Calculated properties

bare W(110) surface, reaction HfCp2Me2 → Hf(C5H5)2Me* + Me* (HfCp2Me2 = bis(cyclopentadienyl)dimethylhafnium) at a full inhibitor layer of 3-hexyne (bound by hexyne → C6H9* + ½ H2; 3.4 per nm²), 1.48 nm² supercell | rev-vdW-DF2//r2SCAN+rVV10 (remark: not checked against measurements) | apparent activation energy relative to the separated reactants 2.58 eV | surface reaction barrier starting from the adsorbed state 3.11 eV | ΔE_TS, inhibited minus uninhibited surface, each at its best site 4.46 eV
a-Al₂O₃ (7.2 OH/nm²), reaction MoCl5 → MoCl4* + Cl* at a full inhibitor layer of trichloro(propyl)silane (bound by Si(nPr)Cl3 + H* → SiC3H7Cl2* + HCl; 2.7 per nm²), less one molecule per cell,, 1.11 nm² supercell | HSE06-D3(BJ)//r2SCAN+rVV10 (remark: not checked against measurements; one patch of a glass that a learned potential made; the slab has a lower form) | apparent activation energy relative to the separated reactants -0.30 eV | surface reaction barrier starting from the adsorbed state 1.24 eV | ΔE_TS, inhibited minus uninhibited surface, each at its best site 1.66 eV | reaction energy from the separated reactants to the adsorbed products -0.76 eV
a-SiO₂ (4.1 OH/nm²), reaction W(CO)6 → W(CO)5* + CO at a full inhibitor layer of (dimethylamino)trimethylsilane (bound by SiMe3(NMe2) + H* → SiC3H9* + C2H7N; 2.8 per nm²), 1.45 nm² supercell | ωB97M-V//r2SCAN+rVV10 (remark: not checked against measurements; an unconfirmed saddle; one patch of a glass that a learned potential made; the slab has a lower form) | apparent activation energy relative to the separated reactants 1.31 eV | surface reaction barrier starting from the adsorbed state 1.92 eV | ΔE_TS, inhibited minus uninhibited surface, each at its best site 0.90 eV
bare Ru(0001) surface, reaction RuCpEt(CO)2 → C9H9O2Ru* + H* (by C-H scission; RuCpEt(CO)2 = dicarbonyl(cyclopentadienyl)(ethyl)ruthenium) at a full inhibitor layer of butanethiol (bound by BuSH → C4H9S* + ½ H2; 5.7 per nm²), 1.57 nm² supercell | rev-vdW-DF2//r2SCAN+rVV10 (remark: not checked against measurements; from a constrained structure, not a true saddle; the inhibitors move aside, over an unknown barrier) | apparent activation energy relative to the separated reactants 5.23 eV | surface reaction barrier starting from the adsorbed state 5.52 eV | ΔE_TS, inhibited minus uninhibited surface, each at its best site 7.75 eV